Simulation summary

| compound | space group | case | method | result |
|---|---|---|---|---|
| Sr3Sb2O8 | R-3m | -2% biaxial strain in the (0001) plane | PBEsol | elastic strain energy 5.086 meV per atom; average in-plane normal stress (+ tensile, − compressive) -2.483 GPa |
| KSeO$_4$ | P$\bar{1}$ | ε = +2.25% along [100], all other strain components zero | PBEsol | elastic strain energy 0.222 meV per atom; stress along the uniaxial loading direction (positive for tension) 0.535 GPa |
| CuAuBi$_2$Te$_6$ | Cm | ε = +2.4% along [001], all other strain components zero | PBEsol | elastic strain energy 4.065 meV per atom; stress along the uniaxial loading direction (positive for tension) 1.647 GPa |
| SrCu$_2$GeS$_4$ | P3$_2$21 | under uniaxial strain of +3% in the [11$\bar{2}$0] direction | r2SCAN | elastic strain energy 4.567 meV per atom; stress along the uniaxial loading direction (positive for tension) 2.723 GPa |
| BaCu$_2$O$_2$ | I4$_1$/amd | under uniaxial strain of +2% in the [001] direction | PBEsol | elastic strain energy 1.906 meV per atom; stress along the uniaxial loading direction (positive for tension) 1.979 GPa |
| Rb$_3$NbO$_4$ | I$\bar{4}$2m | (100) in-plane biaxial strain of +1.5% | SevenNet-l3i5+D3(BJ) (machine-learned potential) | elastic strain energy 1.075 meV per atom; average in-plane normal stress (+ tensile, − compressive) 0.475 GPa |
| LaAlTeSe | Pm | under uniaxial strain of -0.75% in the [010] direction | PBEsol | elastic strain energy 0.339 meV per atom; stress along the uniaxial loading direction (positive for tension) -0.539 GPa |
| Ta2Se5 | Pmmn | -3% biaxial strain in the (001) plane, other dimensions held | rVV10 | elastic strain energy 13.34 meV per atom; average in-plane normal stress (+ tensile, − compressive) -2.273 GPa |
| Nb3Si2 | P4/mbm | +0.8% biaxial strain in the (100) plane | MACE-MPA-0 (machine-learned potential) | elastic strain energy 2.307 meV per atom; average in-plane normal stress (+ tensile, − compressive) 2.900 GPa |
| GeSb4Se7 | P-3m1 | +1.5% uniaxial strain along [1-100] | r2SCAN+rVV10 | elastic strain energy 1.370 meV per atom; stress along the uniaxial loading direction (positive for tension) 1.135 GPa |
| In$_2$F$_3$ | C2/m | (001) in-plane biaxial strain of -0.75% | SevenNet-l3i5 (machine-learned potential) | elastic strain energy 0.360 meV per atom; average in-plane normal stress (+ tensile, − compressive) -0.400 GPa |
| Ag5SbS4 | C2/m | -1% uniaxial strain along [100] | PBEsol | elastic strain energy 0.440 meV per atom; stress along the uniaxial loading direction (positive for tension) -0.713 GPa |